First-principles data

We ran ωB97X-D3(BJ) on gaseous CF2ClCF2Cl⁻ (doublet, much stretched, anion of: 1,2-dichlorotetrafluoroethane) and found that its smallest C–Cl separation is 1.849 angstrom, its smallest C–F separation is 1.337 angstrom and its separation between the carbon atoms is 1.496 angstrom.
When gaseous CCl4⁻ (doublet, much stretched, anion of: carbon tetrachloride) is calculated with ωB97X-D3(BJ), the smallest C–Cl separation is 1.741 angstrom.